Simulation summary

tetragonal Th3Ge2 [#127], -0.75% equibiaxial strain in (001); PET-OMat-S (machine-learned potential); strain-induced change in total energy 1.418 meV/atom; average of the two in-plane principal stresses (tension taken as positive) -1.162 GPa
orthorhombic ordered Mg0.5Zn0.5Se0.25Te0.75 [#25], under +5.4% shear between [001] and [010]; PET-MAD-S 1.6 (machine-learned potential); strain-induced change in total energy 6.695 meV/atom; shear stress component 1.326 GPa